Simulation summary

At the r2SCAN meta-GGA level, Sr2ZrTi(BO3)4 [P-1] (gap: own, wavelength: 589, thickness: 500) shows a calculated energy of the absorption threshold above the fundamental gap of 0.06 eV, a calculated E<sub>P</sub> at the smallest direct gap of 0.00 eV, an index of refraction n for 589 nm light of 1.96 and a birefringence Δn at 589 nm of 0.123.
At the r2SCAN meta-GGA level, tetragonal MgZn<sub>2</sub>BeTe<sub>4</sub> [I-4] shows a magnetic moment of 0.00 μB per atom.